Simulation summary

With DFT (r2SCAN), we obtain for tetragonal K2AlHF4 (P4/mmm, No. 123) a r²SCAN energy gap without spin-orbit interaction of 6.61 eV.
Calculations on TiNb2Ga4 (I4/mmm) with DFT (r2SCAN) yield a compression modulus of 139 GPa.
With r²SCAN with spin–orbit coupling, we obtain for Mn2Au6Zn (P42/mnm) an anisotropy constant K of 1.13 MJ/m³, an E_MCA of 0.52 meV per magnetic atom, an anisotropy field of 4.1 T, a magnetic hardness parameter √(K/(μ₀M_s²)) of 1.73, an upper limit of the energy product of 94 kJ/m³ and a spin magnetization of 0.69 T.
With DFT (r2SCAN), we obtain for Ca3NiCu2Al6 (R-3m) a reflectance (λ = 450 nm) of 54 %, a reflectance (λ = 550 nm) of 58 %, a reflectance (λ = 633 nm) of 65 % and a reflectance (λ = 650 nm) of 66 %.
With DFT (r2SCAN), we obtain for Dy4Ni13C4 (Cmmm) an atomic volume of 12.6 A^3/atom.
With r²SCAN shifted to the HSE06 gap, we obtain for monoclinic LiSr2PuO6 (P21/c, No. 14) a direct absorption edge (α = 1 μm⁻¹) of 3.48 eV, a theoretical blueshift of the absorption onset from the bandgap of 0.09 eV, a direct absorption edge (α = 10 μm⁻¹) of 3.63 eV, a coefficient of direct absorption for 589 nm light of 0.00 per μm and an ideal solar cell efficiency for a 0.5 μm thick absorber with direct absorption only of 1.3 %.
With r²SCAN+rVV10, we obtain for C16H12N2S (P-1) an electron mass 16° off the [1−1−1] direction of 3.3 m_e, an electron mass 14° off the [111] direction of 5.4 m_e and an electron mass 20° off the [01−1] direction of 36 m_e.
With r²SCAN+rVV10, we obtain for Na2SrOsCl8 (P2/m) a magnitude of the Os spin magnetic moment with spin-orbit coupling of 1.09 Bohr magnetons.
With DFT (r2SCAN), we obtain for rhombohedral Ba6Pt2Ag (R3, No. 146) a plasma energy ħω_p of 1.81 eV, a Fermi velocity vF (rms) of 2.60 ×10⁵ m/s, an electrical resistivity times electron MFP of 42.3 ×10⁻¹⁶ Ω m², an ωp,min of 1.66 eV, a ħω_p (max) of 2.07 eV and a resistivity–mean free path product along the best axis of 33.0 ×10⁻¹⁶ Ω m².
With DFT (r2SCAN), we obtain for CmNi2Pt3 (P6/mmm) an ε2^inter(0.5 eV) of 67, an ε2^inter(0.75 eV) of 62, an ε2^inter(1 eV) of 52, an ε2^inter(1.25 eV) of 41, an ε2^inter(1.5 eV) of 33 and an ε2^inter(2 eV) of 20.
With DFT (r2SCAN), we obtain for TiNiSi-type LaPdSn a mean Bader atomic volume of lanthanum of 23.0 Å^3, a mean Bader atomic volume of palladium of 24.4 Å^3 and a mean Bader atomic volume of tin of 26.3 Å^3.
Calculations on hexagonal AlB2 (P6/mmm, No. 191) with DFT (r2SCAN) yield an ε2^inter(0.5 eV) of 2.3, an ε2^inter(0.75 eV) of 1.9, an ε2^inter(1 eV) of 1.8, an ε2^inter(1.25 eV) of 1.7, an ε2^inter(1.5 eV) of 1.8 and an ε2^inter(2 eV) of 2.4.
With DFT (r2SCAN), we obtain for tetragonal Ra2AgScO4 (P4/mmm, No. 123) an occupation n_4d per Ag atom of 9.6, a mean energy of the filled silver 4d states measured from the valence band edge of -3.64 eV, an occupation n_3d per Sc atom of 1.3, a mean energy of the filled scandium 3d states measured from the valence band edge of -2.21 eV, an occupation n_2p per O atom of 5.2 and a mean energy of the filled oxygen 2p states measured from the valence band edge of -1.63 eV.
With DFT (r2SCAN), we obtain for Ca4PNSe (Cmcm) a density of states effective mass for electrons of 0.46 m_e, an effective density of states in the conduction band at 300 K of 7.9e+18 per cm³, an energy separation to the next conduction band of 0.69 eV, a mh* of 0.57 m_e, a valence band DOS mass of 0.80 m_e and an effective density of states at the valence band edge at 300 K of 1.8e+19 per cm³.
Calculations on cubic MgRu2Si (Fm-3m, No. 225) with DFT (r2SCAN) yield an unscreened Drude plasma energy of 7.50 eV, a lowest plasmon energy of 20.65 eV, a −ε′/ε″ (633 nm) of 0.67, a solar absorptance of an opaque sample of 32 %, a daylight transmittance of a 10 nm film of 58 % and an average interband ε₂ between 800 and 2500 nm of 5.0.
Calculations on cubic ordered Sr0.5Ca0.5Zn2 (F-43m, No. 216) with DFT (r2SCAN) yield a plasma energy ħω_p of 5.53 eV, a Fermi velocity vF (rms) of 6.64 ×10⁵ m/s and an electrical resistivity times electron MFP of 11.5 ×10⁻¹⁶ Ω m².